According to RPBE ΔSCF on r2SCAN+rVV10 geometries, a surface Ru atom (bonded to H, 6 Al and 4 Ru, and to C of the adsorbate; 0.1 Å above the adsorbate-free surface's top heavy atom; one of 2 alike) beside reacted Ru(EtCp)2 (split into C14H17Ru (on Al and Ru) and H (on Ru)) on pristine RuAl(110) (adsorbate coverage of 1.00 per nm²) (remark: its lab check passed, but had no case like this; other products may be lower) has a Ru 3d5/2 BE shift from the substrate signal of 0.17 eV.